metathesis reaction AlF3 + SiH2Cl2 → AlHF2 + SiHCl2F in the gas phase
functional: ωB97M-V//ωB97X-D3(BJ)
transmission coefficient κ (Eckart tunneling, highest TS, 100 °C): 1
transmission coefficient κ (Eckart tunneling, highest TS, 200 °C): 1
transmission coefficient κ (Eckart tunneling, highest TS, 300 °C): 1
transmission coefficient κ (Eckart tunneling, highest TS, 400 °C): 1

metathesis reaction GeH4 + SiH2Cl2 → GeH3Cl + SiH3Cl in the gas phase
functional: ωB97M-V//ωB97X-D3(BJ)
transmission coefficient κ (Eckart tunneling, highest TS, 100 °C): 1
transmission coefficient κ (Eckart tunneling, highest TS, 200 °C): 1
transmission coefficient κ (Eckart tunneling, highest TS, 300 °C): 1
transmission coefficient κ (Eckart tunneling, highest TS, 400 °C): 1

metathesis reaction RuCl2(CO)3 + Si2H6 → RuHCl(CO)3 + SiH3SiH2Cl in the gas phase
functional: ωB97M-V//ωB97X-D3(BJ)
transmission coefficient κ (Eckart tunneling, highest TS, 100 °C): 1
transmission coefficient κ (Eckart tunneling, highest TS, 200 °C): 1
transmission coefficient κ (Eckart tunneling, highest TS, 300 °C): 1
transmission coefficient κ (Eckart tunneling, highest TS, 400 °C): 1

the gas-phase reaction WCl5 + cyclo[NHSiH2NHSiH2] → W(NHSiH2NHSiH2Cl)Cl4, second reactant: a molecular model of a silazane ring of two Si; surface modeled: silicon nitride
functional: ωB97M-V//ωB97X-D3(BJ)
transmission coefficient κ (Eckart tunneling, highest TS, 100 °C): 1
transmission coefficient κ (Eckart tunneling, highest TS, 200 °C): 1
transmission coefficient κ (Eckart tunneling, highest TS, 300 °C): 1
transmission coefficient κ (Eckart tunneling, highest TS, 400 °C): 1

the gas-phase abstraction MoO2Cl2 + SiCl3 → MoO2Cl + SiCl4
functional: ωB97M-V//ωB97X-D3(BJ)
transmission coefficient κ (Eckart tunneling, highest TS, 100 °C): 1
transmission coefficient κ (Eckart tunneling, highest TS, 200 °C): 1
transmission coefficient κ (Eckart tunneling, highest TS, 300 °C): 1
transmission coefficient κ (Eckart tunneling, highest TS, 400 °C): 1

the gas-phase reaction HCl + cyclo[OSiH2OSiH2OSiH2OSiH2] → HOSiH2OSiH2OSiH2OSiH2Cl, second reactant: a molecular model of a siloxane ring of four Si; surface modeled: silica
functional: ωB97M-V//ωB97X-D3(BJ)
transmission coefficient κ (Eckart tunneling, highest TS, 100 °C): 1
transmission coefficient κ (Eckart tunneling, highest TS, 200 °C): 1
transmission coefficient κ (Eckart tunneling, highest TS, 300 °C): 1
transmission coefficient κ (Eckart tunneling, highest TS, 400 °C): 1

gas-phase protolysis Cu(acac)2 + N2H4 → Cu(NH2NH)(acac) + Hacac, Hacac: acetylacetone (enol), acac: acetylacetonate
functional: ωB97M-V//ωB97X-D3(BJ)
transmission coefficient κ (Eckart tunneling, highest TS, 100 °C): 1
transmission coefficient κ (Eckart tunneling, highest TS, 200 °C): 1
transmission coefficient κ (Eckart tunneling, highest TS, 300 °C): 1
transmission coefficient κ (Eckart tunneling, highest TS, 400 °C): 1

gas-phase abstraction Ru(dmbd)(CO)3 + OH → Ru(CH3C(CH2)C(CH2)CH2)(CO)3 + H2O, dmbd: 2,3-dimethylbutadiene
functional: ωB97M-V//ωB97X-D3(BJ)
transmission coefficient κ (Eckart tunneling, highest TS, 100 °C): 0.78
transmission coefficient κ (Eckart tunneling, highest TS, 200 °C): 0.80
transmission coefficient κ (Eckart tunneling, highest TS, 300 °C): 0.82
transmission coefficient κ (Eckart tunneling, highest TS, 400 °C): 0.84

the gas-phase ligand exchange Ir(C2H4)2Cp + AlCl3 → Ir(C2H4)2Cl + AlCpCl2
functional: ωB97M-V//ωB97X-D3(BJ)
transmission coefficient κ (Eckart tunneling, highest TS, 100 °C): 1
transmission coefficient κ (Eckart tunneling, highest TS, 200 °C): 1
transmission coefficient κ (Eckart tunneling, highest TS, 300 °C): 1
transmission coefficient κ (Eckart tunneling, highest TS, 400 °C): 1

the gas-phase reaction Al(CH3CH(CH3)O)(CH3)2 + Si(CH3)(OSiH3)3 → Al(CH3)3 + Si(OSiH3)3(OCH(CH3)2), second reactant: a molecular model of a methyl; surface modeled: a low-k organosilicate
functional: ωB97M-V//ωB97X-D3(BJ)
remark: another of the model's groups binds in the highest saddle, which may lie too low
transmission coefficient κ (Eckart tunneling, highest TS, 100 °C): 1
transmission coefficient κ (Eckart tunneling, highest TS, 200 °C): 1
transmission coefficient κ (Eckart tunneling, highest TS, 300 °C): 1
transmission coefficient κ (Eckart tunneling, highest TS, 400 °C): 1

gas-phase addition of CH3OH to iridium mono(acetylacetonate) producing IrH(CH3O)(acac), acac: acetylacetonate
functional: ωB97M-V//ωB97X-D3(BJ)
transmission coefficient κ (Eckart tunneling, highest TS, 100 °C): 1
transmission coefficient κ (Eckart tunneling, highest TS, 200 °C): 1
transmission coefficient κ (Eckart tunneling, highest TS, 300 °C): 1
transmission coefficient κ (Eckart tunneling, highest TS, 400 °C): 1

gas-phase reaction RuO4 + SiF(OSiH3)3 → RuO3(OSi(OSiH3)3)F, second reactant: a molecular model of a fluoride; surface modeled: silica
functional: ωB97M-V//ωB97X-D3(BJ)
transmission coefficient κ (Eckart tunneling, highest TS, 100 °C): 1
transmission coefficient κ (Eckart tunneling, highest TS, 200 °C): 1
transmission coefficient κ (Eckart tunneling, highest TS, 300 °C): 1
transmission coefficient κ (Eckart tunneling, highest TS, 400 °C): 1